Computed values

We ran r2SCAN meta-GGA on Hf2NbZr3GeSi2 (Amm2) (remark: doubtful: the cell and its end members may not have kept one structure) and found that its energy of mixing ΔE_mix (reference states: Hf3Zr3GeSi2 and Nb3Zr3GeSi2, both in space group P-62m) is -12.22 meV atom⁻¹.